Compound & System & Method & Remark & Result \\
\hline
amorphous HfO2 with 6.7×10¹⁴ OH/cm² & tetrakis(dimethylamido)hafnium adsorbed on a full inhibitor layer of butyltrihydroxysilane (bound by Si(nBu)(OH)3 + OH* → SiC4H11O3* + H2O; 4.2 per nm²), less one molecule per cell,, 1.19 nm² supercell, gas pressure 10 Pa & transition-state theory on r²SCAN+rVV10 & not checked against measurements; one patch of a glass that a learned potential made; the reference layer relaxed to a lower form; with estimated vibrations & log10 of the equilibrium fractional coverage by the intact molecule at 250 °C, ignoring reactions -6.6 \\
W(110) (clean surface) & WF6 adsorbed on a full inhibitor layer of acetic acid (bound by AcOH → C2H3O2* + ½ H2; 7.4 per nm²), less one molecule per cell,, cell footprint 1.48 nm² & r²SCAN+rVV10 & the adsorbed precursor is ionized, so this holds only at about one per cell & shortest distance from the molecule's F to an inhibitor's H 2.29 Å; h(W) of the precursor above the uppermost heavy atom of the unperturbed layer 3.3 Å; adsorbate net charge from Bader analysis -0.62 e \\
bare TiN(100) surface & reaction C4H10N* → C4H8 + NH2* at a full inhibitor layer of butylamine (bound by BuNH2 → C4H10N* + ½ H2; 5.6 per nm²), cell footprint 1.78 nm² & r²SCAN+rVV10 & this method missed its lab check on layers' densities and losses & activation energy 2.53 eV; ΔE_rxn (adsorbed products) 0.84 eV; ΔEr (gaseous product desorbed) 1.27 eV; energy required to desorb the gaseous product 0.44 eV \\
amorphous SiO2 with 4.1×10¹⁴ OH/cm² & reaction O-H* + TiBr4 → O-TiBr3* + HBr at a full inhibitor layer of (dimethylamino)trimethylsilane (bound by SiMe3(NMe2) + H* → SiC3H9* + C2H7N; 2.8 per nm²), 1.45 nm² supercell, gas pressure 10 Pa & transition-state theory on rev-vdW-DF2//r²SCAN+rVV10 & not checked against measurements; one patch of a glass that a learned potential made; the slab has a lower form; with estimated vibrations & log10 of the site-normalised net rate (s⁻¹) at 250 °C, parallel reactions not considered -18.7; log10 of the site-normalised net rate (s⁻¹) at 400 °C, parallel reactions not considered -14.8; log10 of the site-normalised net rate (s⁻¹) at 550 °C, parallel reactions not considered -12.2 \\